First-principles data

interstitial oxygen in an amorphous HfO2 stack between TiN(001) electrodes, 3.2 Å deep in the electrode from interface 1, areal density 8.6×10¹³ cm⁻² / DFT-r2SCAN (remark: one site in one model) / closest-neighbor bond length of the O atom, to Ti 1.89 Å / QTAIM atomic charge of O -1.15 e